When trigonal Ba$_3$RuCu$_2$O$_9$ (#164) is calculated with LDA, the DOS near E$_F$ (about ±0.4 eV) is 0.624 states/eV per atom and the maximum local spin moment is 0.002 Bohr magnetons.